1. Ni₂MnGa (100) surface [I4/mmm, #139], 3.7 Å film: PBEsol+SOC surface energy 2.04 J/m²
2. TiSi₃C₄ [Cm, #8]: r2SCAN theoretical smallest direct gap 2.327 eV
3. Ta₃Mo₈ (001) surface [C2/m, #12], 11.9 Å film: SG4 work function 3.78 eV
4. VMo₆ [C2/m, #12]: vdW-DF2 density of states within about 0.4 eV of the Fermi level 0.621 states/eV per atom
5. Ga₂SeS, neutral S antisite on the Ga site (SGa) (next to 1 Ga, 2 S and 1 Se) in a sheet, 32-atom cell: LDA (remark: doubtful) electron affinity 5.56 eV
6. HgSe [P4₂/mnm, #136], Cu-for-Hg substitution (CuHg), 1 in 16: LDA theoretical gap between filled and empty levels 0.000 eV
7. ZrW₂O₈ [C2/m, #12]: GW (G0W0 from r2SCAN) onset of strong absorption (10 per μm) 5.287 eV, reflectance at 589 nm 10.86 %, refractive index at 589 nm 1.983, extinction coefficient at 589 nm 0.000, refractive index at 193 nm 2.643, extinction coefficient at 193 nm 0.983
8. NbMoS3Se [P1]: rev-vdW-DF2 density of states within about 0.4 eV of the Fermi level 0.562 states/eV per atom
9. CrMn₅Fe₂ [I4/mmm, #139], neutral Fe antisite on the Mn site (FeMn) (next to 4 Fe and 8 Mn), 32-atom cell: r2SCAN+rVV10 (remark: doubtful: the cell may not be fully relaxed) density of states within about 0.4 eV of the Fermi level 0.952 states/eV per atom
10. MgTi₅ [P6̄m2, #187]: LDA density of states within about 0.4 eV of the Fermi level 1.296 states/eV per atom
11. Sc₃Fe₈Ga [R3m, #160]: OFR2 (remark: doubtful: it includes the strain energy of another functional's geometry) formation energy -0.21 eV per atom
12. half-Heusler MgPdSb [F-43m], (110) surface, 15.5 Å film: PBEsol work function 4.44 eV
13. AgInSn3 [C2/m], (001) surface, 17.4 Å film: r2SCAN+SOC density of states within about 0.2 eV of the Fermi level 0.440 states/eV per atom
14. SrHf₃N₄ [P6₃/mmc, #194], As-for-N substitution (AsN) (6-fold site), 1 in 24: r2SCAN density of states within about 0.4 eV of the Fermi level 0.221 states/eV per atom
15. Zn₂Sn₂PBi₃ [C2, #5]: PET-OMAD-S (machine-learned potential) shear modulus (Hill average) 17.26 GPa, Young's modulus (Hill average) 45.79 GPa, highest zone-centre vibration of the computed cell 326.3 cm⁻¹, Poisson's ratio (Hill average) 0.327, longitudinal speed of sound in a polycrystal 3.095 km/s, transverse speed of sound in a polycrystal 1.571 km/s
16. Ru₂Co₃Ni₂ [R3m, #160]: BEEF-vdW density of states within about 0.2 eV of the Fermi level 1.493 states/eV per atom, spin polarisation near the Fermi level -31.43 %, largest spin moment on one atom 1.583 μB
17. Y₂TeSe [R3m, #160], neutral Te antisite on the Se site (TeSe), 28-atom cell, from the pure elements: r2SCAN+SOC (remark: doubtful: it includes the strain energy of another functional's geometry) formation energy 1.30 eV
18. D022 VPt3 [I4/mmm], Au substituting for Pt (site 1 of 2), 1 in 24: r2SCAN lattice constant a 3.869 Å, lattice constant c 7.905 Å, mean distance from the doped site to its 12 nearest neighbours 2.783 Å, change in volume per atom 0.485 %
19. WAlO₄ [C2/m, #12], Ge-for-Al substitution (GeAl), 1 in 6: HSE06 lattice constant a 9.130 Å, lattice constant b 5.693 Å, lattice constant c 4.571 Å, mean distance from the doped site to its 6 nearest neighbours 1.889 Å, change in volume per atom 0.534 %
20. Ba₂ZnNSb [P2₁/m, #11]: PBEsol electron effective mass 0.65 electron masses
21. IrRh₄Al₅ [P4/mmm, #123]: PBEsol volume 13.2 Å³ per atom
22. BaSrZn₂SiSn (112̄0) surface [P3m1, #156], 4.4 Å film: HSE06 (remark: doubtful: this k-mesh is coarse for a metal) electron affinity 2.37 eV
23. SrSnO3 [Imma], Si substituting for Sn, 25% Si: PBEsol theoretical widest gap near the Fermi level 1.790 eV, theoretical gap between filled and empty levels 1.790 eV; vs experiment: undoped SrSnO3 (perovskite, Pnma): optical gap 4.06 eV
24. PuPt [Cmcm], (001) surface, 12.7 Å film: LDA work function 3.67 eV